Calculated properties

Task: estimate the r2SCAN result for Ni₄AuS₈ (space group F4̄3m).
Answer: interband ε2 (0.5 eV) 7.6, interband ε2 (0.75 eV) 15, interband ε2 (1 eV) 33, interband ε2 (1.25 eV) 29, interband ε2 (1.5 eV) 23 and interband ε2 (2 eV) 16

Q: What does r²SCAN+U give for Ti₂VO₅ (space group C2/c)?
A: The electron density of states mass is 2.1 m_e, the effective density of conduction states at 300 K is 7.8e+19 per cm³, the distance to the next conduction band of its spin is 0.04 eV, the hole mass is 14 m_e, the hole density of states mass is 12 m_e and the effective density of valence states at 300 K is 1e+21 per cm³.

Q: What does r2SCAN give for LuNiSn (space group Pnma)?
A: The resistivity times mean free path along worst axis is 24.5 ×10⁻¹⁶ Ω m².

Task: estimate the r²SCAN+U+rVV10 shifted to the HSE06 gap result for KCaFeCl₅ (space group C2/c).
Answer: refractive index at 589 nm (nearly perpendicular to the bc plane) 1.66, refractive index at 589 nm (along b) 1.68 and refractive index at 589 nm (at 4° from c) 1.68

Task: estimate the r2SCAN result for PtAg₄ (space group C2/m).
Answer: plasma frequency 6.87 eV, rms Fermi velocity 9.96 ×10⁵ m/s, resistivity times mean free path 10.7 ×10⁻¹⁶ Ω m², lowest plasma frequency 6.38 eV, highest plasma frequency 7.51 eV and resistivity times mean free path along best axis 8.25 ×10⁻¹⁶ Ω m²

Q: What does r²SCAN+rVV10 shifted to the HSE06 gap give for Ba₂Cu₂S₃ (space group C2/m)?
A: The refractive index at long wavelengths is 2.40, the electronic permittivity is 5.76, the refractive index at 589 nm is 2.73, the birefringence at long wavelengths is 0.235, the birefringence at 589 nm is 0.460 and the onset of direct absorption at 1 per μm is 2.09 eV.

Task: estimate the r2SCAN result for TiTaNbIr (space group F4̄3m).
Answer: elastic constant (C11) 366 GPa, elastic constant (C12) 151 GPa and elastic constant (C44) 76.9 GPa

Q: What does r2SCAN give for CaNb₃Se₆ (space group P6₃/mcm)?
A: The elastic constant (C11) is 139 GPa, the elastic constant (C12) is 39.2 GPa, the elastic constant (C13) is 25.6 GPa, the elastic constant (C33) is 81.3 GPa and the elastic constant (C44) is 26.9 GPa.

Task: estimate the r2SCAN result for NiGa (space group P6/mmm).
Answer: bulk modulus 147 GPa

Q: What does r2SCAN give for Mg14ZrBi (space group Amm2)?
A: The volume is 23 Å³ per atom.

Q: What does r2SCAN give for MnPd₂Au₉ (space group P4/mmm)?
A: The plasma frequency is 5.71 eV, the rms Fermi velocity is 8.00 ×10⁵ m/s, the resistivity times mean free path is 13.4 ×10⁻¹⁶ Ω m², the lowest plasma frequency is 5.41 eV, the highest plasma frequency is 5.86 eV and the resistivity times mean free path along best axis is 12.9 ×10⁻¹⁶ Ω m².

Q: What does r²SCAN+rVV10 give for CuZnTe₂ (space group R3m)?
A: The colour CIELAB (L*) is 33, the colour CIELAB (a*) is 2, the colour CIELAB (b*) is -27 and the colour CIELAB (C*) is 27.

Q: What does r²SCAN+rVV10 give for CH3O3PPb (space group R-3)?
A: The elastic constant (C15) is -0.8 GPa.

Task: estimate the r²SCAN+rVV10 result for C₂₁H₁₄F₂O₂ (space group P1̄).
Answer: energy above hull 255 meV/atom, cohesive energy 5.34 eV/atom and density 1.47 g/cm³

Task: estimate the r2SCAN result for Sr₆N₃H₂Br (space group P3̄m1).
Answer: distance to the next valence band 0.00 eV

Task: estimate the HSE06 result for RbNaPoCl₆ (space group P312).
Answer: theoretical band gap 4.6 eV